Calculated properties

r²SCAN predicts that SrLuCuS<sub>3</sub> in Cmcm (remark: no self-trapped carrier was found) has an energy gain upon hole self-trapping of 0.00 eV.
r²SCAN gives Zr<sub>3</sub>CoN in Cmcm a lowest formation energy of an A<sub>B</sub> + B<sub>A</sub> antisite defect pair of 4.03 eV.
GGA-PBEsol gives interstitial F in Ti3Nb2B6 in Cmmm a F binding energy (one added atom) of 0.18 eV, an excess volume of the cell with one added F atom over the pristine cell of 9.3 Å^3 and a ΔM<sub>tot</sub> of the cell on adding one F atom of 0.00 Bohr magnetons.
G0W0@r2SCAN predicts that Ba<sub>2</sub>SrWO<sub>6</sub> in C2/m has a calculated difference between the direct and fundamental G0W0 band gaps without excitonic effects of 0.13 eV.
the study of a defect (r2SCAN, against HSE06's band edges) predicts that Ga<sub>Ge</sub> in Ba<sub>5</sub>Ge<sub>2</sub>N<sub>6</sub> in C2/c has a defect formation enthalpy at mid-gap E<sub>F</sub> under the growth conditions most favourable to the defect of 0.74 eV and a ΔH<sub>f</sub> of the defect at E<sub>F</sub> = E<sub>VBM</sub> + E<sub>g</sub>/2 on its energetically preferred site, in its most favorable growth limit of 0.74 eV.
HSE06 predicts that K2ZrGe2O7 in C2/c has a formation energy per atom of -2.30 eV per atom.
r2SCAN+rVV10 gives Mg<sub>3</sub>SeS<sub>2</sub> in Cc a formation energy per atom of -1.57 eV per atom.
r2SCAN+rVV10 gives Li<sub>2</sub>Ba<sub>4</sub>Cd<sub>3</sub>As<sub>6</sub> in Cmcm a formation energy per atom of -1.03 eV per atom.
HSE06 gives ordered Sr<sub>0.8</sub>Ca<sub>0.2</sub>O in I4/m a calculated direct gap E<sub>g</sub>^dir of 4.97 eV and a calculated band gap with SOC of 4.86 eV.
r²SCAN gives an ordered Ga<sub>0.5</sub>Al<sub>0.5</sub>N(100) slab in Pna2<sub>1</sub> a semi-local DFT ionization potential (IP) of 6.16 eV and an electron affinity χ from a semilocal functional of 2.56 eV.
r2SCAN+rVV10 gives Ag<sub>2</sub>SiTe<sub>2</sub>Se in Cmc2<sub>1</sub> an effective hole mass m<sub>h</sub>* along the direction of largest mass of 1.53 m_e, a splitting between the top two valence bands at the VBM of 0.46 eV, a minimum splitting between the top two valence bands near the VBM of 0.20 eV and a depth of the highest opposite-spin valence state below the valence band maximum of 0.00 eV.
r2SCAN+rVV10 predicts that a Tb<sub>2</sub>NiBi<sub>4</sub>(001) slab in P-4m2 (no spin) has a surface energy γ of 0.78 J m-2.
r2SCAN+U+rVV10 predicts that MgMo2O4 in Fd-3m has a magnetic moment of 0.00 μB per atom.
r2SCAN+rVV10 gives Zr<sub>13</sub>Se<sub>24</sub> in R-3 a magnetic moment of 0.00 μB per atom.
RPBE gives an ordered In<sub>2</sub>Se<sub>2.5</sub>S<sub>0.5</sub>(001) slab in C2/m (remark: relaxed again to a volume 12% larger than its try's) a ΔE_C (RPBE) of 4.22 eV.
r2SCAN+rVV10 gives Nb<sub>3</sub>Se<sub>2</sub> in I4/mmm a shear modulus μ of 46 GPa and a Young's modulus E of 116 GPa.
RPBE predicts that Pd8ZnSb2 in R-3c (slab: large) has a ΔE_H (RPBE) of -0.41 eV and a RPBE adsorption energy of H relative to that of S of 0.93 eV.
r²SCAN predicts that the (101) surface of MoNi4 in I4/m (no spin) has a surface energy γ of 2.97 J m-2.
r²SCAN predicts that an Ir<sub>3</sub>Al<sub>4</sub>(01-15) slab in R-3m has a vacuum work function of 4.76 eV.
HSE06 gives benitoite (BaTiSi<sub>3</sub>O<sub>9</sub>) a calculated direct gap E<sub>g</sub>^dir of 5.06 eV.
r²SCAN gives NbN in Fm-3m (no spin) a formation energy per atom of -1.11 eV per atom. Measurements on NbN (phase not stated) find a formation enthalpy of -246.7 kJ/mol (298 K).
r²SCAN predicts that AuSn<sub>3</sub>Se<sub>2</sub> in I4/mmm has a shear modulus μ of 26 GPa and a Young's modulus E of 67 GPa.
r²SCAN gives ordered Mg<sub>0.2</sub>Zn<sub>0.8</sub>O in P3m1 a bulk modulus K of 145 GPa.
r2SCAN+rVV10 gives layered perovskite Sr<sub>2</sub>MoO<sub>4</sub> a formation energy per atom of -2.81 eV per atom.
HSE06 gives KTlSnSe<sub>5</sub> in I4/mcm a calculated energy gap of 1.20 eV.
r²SCAN gives Ag3Sn2Si3P6 in I-43m a r2SCAN electronic dielectric constant of 21.48.
GGA-PBEsol predicts that TbZrSb in I4/mmm has a formation energy per atom of -0.88 eV per atom.
r²SCAN predicts that ScSb<sub>3</sub>Te<sub>6</sub> in R-3m has a r2SCAN electronic dielectric constant of 21.27.
r²SCAN gives WMn<sub>3</sub>Ni<sub>12</sub> in P4/mmm a mean atomic volume of 11.3 Å3/atom.
r²SCAN gives Rh<sub>3</sub>SnB in P4/mbm a magnetic moment of 0.00 μB per atom.
r2SCANh predicts that PbMg<sub>15</sub>Ge<sub>8</sub>Si<sub>8</sub>N<sub>32</sub> in P1 has a magnetic moment of 0.00 μB per atom.
r²SCAN predicts that In<sub>8</sub>Rh(PF<sub>6</sub>)<sub>7</sub>F<sub>6</sub> in P1 (remark: the magnetic order is undecided) has a magnetic moment of 0.00 μB per atom.